First-principles data

| formula | symmetry | functional | formation energy per atom [eV/atom] |
|---|---|---|---|
| GeBi2Se4 | R-3m, No. 166 | rVV10 | -0.34 |
| ZnHfN2 | R-3m, No. 166 | LDA | -1.44 |